* single Rh atom on free-standing ML 1T-PtSe$_{2}$ with a top-bottom Se vacancy pair at the shortest possible separation: r2SCAN+rVV10 (remark: not checked against measurements; leaving the opening costs more) barrier to pass through the sheet from where it lands 1.37 eV
* lone molybdenum atom on a free-standing one-layer 1H-WS$_{2}$ membrane with a top-side S vacancy dimer: RPBE on r2SCAN+rVV10 geometries (remark: not checked against measurements; assumes that the spin changes freely) barrier to pass through the sheet from where it lands (from above) 4.39 eV, barrier to pass through the sheet from where it lands (from below) 1.79 eV
* lone indium atom on a free-standing one-layer 1H-WSe$_{2}$ membrane with one missing Se atom in the top face: rev-vdW-DF2 on r2SCAN+rVV10 geometries (remark: not checked against measurements) barrier to pass through the sheet from where it lands (from above) 6.09 eV, barrier to pass through the sheet from where it lands (from below) 5.30 eV
* one Re atom on free-standing pristine monolayer 1T-SnS2: rev-vdW-DF2 on r2SCAN+rVV10 geometries (remark: not checked against measurements; a trap on the path costs more to leave) barrier to pass through the sheet from where it lands 1.56 eV
* single Al atom on free-standing graphene with a V_C monovacancy, 4% biaxial tensile strain: RPBE on r2SCAN+rVV10 geometries (remark: not checked against measurements; leaving the opening costs more) barrier to pass through the sheet from where it lands 0.13 eV
* one Ru atom on free-standing monolayer 1H-MoS2 with a 21.8° tilt boundary of pentagons and heptagons, with S-S bonds: RPBE on r2SCAN+rVV10 geometries (remark: not checked against measurements; a trap on the path costs more to leave; assumes that the spin changes freely; leaving the opening costs more) barrier to pass through the sheet from where it lands 0.33 eV
* Nb adatom on a free-standing graphene monolayer with one missing C atom: rev-vdW-DF2 on r2SCAN+rVV10 geometries (remark: not checked against measurements; leaving the opening costs more) barrier to pass through the sheet from where it lands 4.07 eV
* one Co atom on free-standing graphene with a Stone-Wales defect: HSE06+rVV10 on r2SCAN+rVV10 geometries (remark: not checked against measurements) barrier to pass through the sheet from where it lands 3.29 eV
* Ni single atom on defective free-standing 1H-MoSe$_{2}$ monolayer with a seven-atom vacancy (1 Mo + its 6 Se neighbours): r2SCAN+rVV10 (remark: not checked against measurements; the empty opening is metastable; the atom falls into the opening, which then holds it; leaving the opening costs more) barrier to pass through the sheet from where it lands 0.00 eV
* single W atom on free-standing graphene with a V_C monovacancy, 6% biaxial tensile strain: HSE06+rVV10 on r2SCAN+rVV10 geometries (remark: not checked against measurements; leaving the opening costs more) barrier to pass through the sheet from where it lands 1.44 eV
* single Ta atom on freestanding monolayer 1H-WSe$_{2}$ with an O_Se substitutional defect in the upper face: HSE06+rVV10 on r2SCAN+rVV10 geometries (remark: not checked against measurements; a trap on the path costs more to leave; from below, a trap on the path costs more to leave; the highest hop lies on one face, not in the crossing; assumes that the spin changes freely) barrier to pass through the sheet from where it lands (from above) 2.45 eV, barrier to pass through the sheet from where it lands (from below) 0.04 eV
* single W atom on free-standing ML 1T-PtS$_{2}$ with a top-bottom S vacancy pair at the shortest possible separation: HSE06+rVV10 on r2SCAN+rVV10 geometries (remark: not checked against measurements; the empty opening is metastable; a trap on the path costs more to leave) barrier to pass through the sheet from where it lands 0.15 eV